Simulation summary

Rb3W2Cl9 in P63/mmc, (0001) surface, ending in Rb over 3 Cl / r²SCAN+U+rVV10 / mean of the two principal surface stresses (tension positive): 0.1 N/m
La2AgBiS5 in Pnma, (001) facet, Ag termination above S / r2SCAN / mean of the two principal surface stresses (tension positive): 0.5 N/m
K2NiZr2F12·6H2O in P21/c, (100) facet, F termination above H / r²SCAN+U / mean of the two principal surface stresses (tension positive): 0.1 N/m
YMg2Pd in Cmcm, (010) facet, Y termination above 2 Mg / r2SCAN / mean of the two principal surface stresses (tension positive): 0.7 N/m
La3Mn4Sn4 in Immm, (100) facet, La3Mn4Sn4 termination above La3Mn4Sn4 / r2SCAN / mean of the two principal surface stresses (tension positive): 0.9 N/m
NaCl-type SnAs, (110) facet, SnAs termination above SnAs / r2SCAN / mean of the two principal surface stresses (tension positive): 0.8 N/m
ZrTiAs in I4/mmm, (001) facet, Zr termination above As / r2SCAN / mean of the two principal surface stresses (tension positive): -2.7 N/m
AlZr3N2 in P63/mmc, (10-10) facet, 0.5 Al (out of AlZr) termination above Zr (out of ZrN), N (out of ZrN), Al0.5Zr (out of AlZr) and ZrN / r2SCAN / mean of the two principal surface stresses (tension positive): 1.7 N/m